DFT results

Compound & Case & Method & Remark & Result \\
\hline
amorphous In-Ga-Zn-O (In:Ga:Zn = 4:1:1) & 48 In atoms, defect-free, quenched sample 7 & r²SCAN with semicore states & such values missed their lab check, which had only other elements; a learned potential made the glass & mean size of the quadrupole coupling C_Q of ¹¹⁵In (over all) 199 MHz; mean size of the quadrupole coupling C_Q of ¹¹⁵In (over the 6 bonded to 4 O) 224 MHz; mean size of the quadrupole coupling C_Q of ¹¹⁵In (over the 15 bonded to 5 O) 204 MHz; mean size of the quadrupole coupling C_Q of ¹¹⁵In (over the 26 bonded to 6 O) 190 MHz \\
amorphous In-Zn oxide (In:Zn = 2:1) & defect-free & HSE06 on r²SCAN geometries & such values missed their lab check, which had only other elements; a learned potential made the glass & mean size of the quadrupole coupling C_Q of ¹¹⁵In (mean over 8 quenched samples) 207 MHz; mean size of the quadrupole coupling C_Q of ¹¹⁵In (lowest of 8 quenched samples) 194 MHz; mean size of the quadrupole coupling C_Q of ¹¹⁵In (highest of 8 quenched samples) 234 MHz; scatter (1σ) of the mean size of the quadrupole coupling C_Q of ¹¹⁵In (over 8 quenched samples) 13 MHz \\
amorphous In-Ga-Zn oxide (In:Ga:Zn = 1:3:2) & 12 In atoms, defect-free, quenched sample 6 & r²SCAN with semicore states & such values missed their lab check, which had only other elements; a learned potential made the glass & mean size of the quadrupole coupling C_Q of ¹¹⁵In (over all) 233 MHz; mean size of the quadrupole coupling C_Q of ¹¹⁵In (over the 6 bonded to 5 O) 281 MHz; mean size of the quadrupole coupling C_Q of ¹¹⁵In (over the 6 bonded to 6 O) 184 MHz \\